LuBiO2S (space group P3m1) by PET-OMAD-S (machine-learned potential) -> compression modulus 100 GPa
beryllium cadmium mercury selenide (BeCd₂Hg₂Se₅) (space group I4̄m2) by PBEsol -> compression modulus 56 GPa
SrHN (space group I4mm) by PET-OMAD-S+D3(BJ) (machine-learned potential) -> compression modulus 63 GPa
Ti₂PtS₄Se₂ (space group P3m1) by rVV10 -> compression modulus 42 GPa
scandium molybdenum boride (ScMo₂B₆) (space group P6/mmm) by PBEsol -> compression modulus 283 GPa
Sc-Pd-Pt compound Sc₂Pd₃Pt (space group R3̄m) by HSE06 -> compression modulus 156 GPa
Na₃SeO₄H (space group P4̄3m) by SG4 -> compression modulus 36 GPa
Hf3ZrS2Se4Te2 (space group Cm) by rVV10 -> compression modulus 31 GPa